First-principles data

compound; symmetry; functional; net spin moment [Bohr magnetons per atom]
TaCu3Po4; No. 7; r2SCAN meta-GGA; 0.00
Cd2ZnInGaAs2Se2S; No. 8; r2SCAN meta-GGA; 0.00